MgYPdCu (F4̄3m) by SevenNet-l3i5 (machine-learned potential) (remark: without LO-TO splitting) → highest zone-center phonon 210 cm⁻¹